Simulation summary

* rhombohedral Mg₃ZnSn₂O₈ (R-3m): r²SCAN ΔE_f -2.26 eV per atom
* NbNiCu2 (Pmmn): N12 ΔE_f -0.01 eV per atom
* trigonal Nb₂W₄Mo₃ (P-3m1): PBEsol ΔE_f -0.05 eV per atom
* tetragonal TaRhCu₂ (I-4m2): PBEsol ΔE_f -0.19 eV per atom
* cubic AuCu₄Sn (F-43m): WC (remark: doubtful: it includes the strain energy of another functional's geometry) ΔE_f -0.01 eV per atom
* orthorhombic GaAl₃SbAs₃ (Pmm2): r²SCAN ΔE_f -0.49 eV per atom
* tetragonal Ru₂RhAl₃ (P4/mmm): HSE06 ΔE_f -1.04 eV per atom
* rhombohedral YCuZn₄ (R3m): PBEsol ΔE_f -0.17 eV per atom
* tetragonal Cd₄ZnGa (P4/mmm): HSE06 ΔE_f 0.04 eV per atom
* rhombohedral Ga₂Al₂BP₅ (R3m): PBEsol ΔE_f -0.32 eV per atom
* Co4SiGe (Imma): MACE-MPA-0 (machine-learned potential) ΔE_f -0.18 eV per atom
* tetragonal Cd₃WN₄ (I-42m): HSE06 (remark: doubtful: it includes the strain energy of another functional's geometry) ΔE_f 0.05 eV per atom
* luzonite-type In₀.₇₅Ga₀.₂₅As (P-43m): r²SCAN ΔE_f -0.39 eV per atom
* rhombohedral SrCaNBr (R-3m): PET-OMAD-S+D3(BJ) (machine-learned potential) ΔE_f -1.65 eV per atom
* triclinic Ba₃SrN₄I₂ (P1): r2SCAN-L ΔE_f -1.19 eV per atom
* monoclinic YClIBr (C2): PET-OMat-S+D3(BJ) (machine-learned potential) ΔE_f -2.17 eV per atom
* cubic Ba₂NbSnO₆ (Fm-3m): r2SCAN+D3(BJ)-ATM ΔE_f -2.75 eV per atom
* Rb2LiAlH6 (P-3m1): r²SCAN ΔE_f -0.36 eV per atom
* NiRh4Al5 (P4/m): LDA (remark: doubtful: it includes the strain energy of another functional's geometry) ΔE_f -0.98 eV per atom
* tetragonal TiNi₂Si₂ (P4/mbm): SOGGA11 ΔE_f -0.39 eV per atom
* orthorhombic TaMo₂ (Cmme): PET-OMat-S (machine-learned potential) ΔE_f -0.04 eV per atom
* rhombohedral RbLaS₂ (R3m): PBEsol ΔE_f -1.88 eV per atom
* CaMg2Se3 (Immm): PBEsol ΔE_f -1.50 eV per atom
* MgIrZn2 (P4/mmm): SevenNet-0 (machine-learned potential) ΔE_f -0.29 eV per atom